DFT results

At the DFT-r2SCAN level, brezinaite (Cr3S4) [C2/m] shows a ΔHf of -1.02 eV per atom. Experiment gives Cr3S4 (C2/m) a formation enthalpy of -599.2 kJ/mol (brezinaite, 298.15 K).
At the DFT-r2SCAN level, the uranium tungsten carbide UWC2 [Pnma] shows a ΔHf of -0.38 eV per atom.
According to r²SCAN+rVV10, Si2(CN2)N2 [C2] has a ΔHf of -0.81 eV per atom.
According to r²SCAN+rVV10, Sc4Te4Se [C2/m] has a ΔHf of -1.51 eV per atom.